Calculated properties

| formula | space group | case | method | result |
|---|---|---|---|---|
| V₂Sn₃Se₁₀ | C2/m | 2D form, 2-layer stack | r²SCAN+D3(BJ) | DOS near E_F (about ±0.2 eV) 0.312 states/eV per atom; spin polarization ratio near the Fermi energy 64.37 %; largest local magnetic moment (spin contribution) 1.483 Bohr magnetons |
| SrMoF6 | R-3 | O substituting for F, 4.17% O | DFT (r2SCAN) | spin polarization ratio near the Fermi energy 100 %; net spin magnetisation per cell 7 Bohr magnetons; largest local magnetic moment (spin contribution) 1.263 Bohr magnetons |